Simulation summary

formula	symmetry	system	theory	EPC constant λ (r2SCAN, SOC-corrected where applicable)
tetragonal Ni3PdCd2Ga2	P4/mmm	spin-orbit: if heavy	linear response in r2SCAN	0.29
monoclinic V4Mo2C5	C2/m	spin-orbit: if heavy	linear response in r2SCAN	0.46
trigonal ScAl2C2	P-3m1	spin-orbit: if heavy	linear response in r2SCAN	0.37
trigonal ScZrMo2C4	P-3m1	spin-orbit: if heavy	linear response in r2SCAN	0.83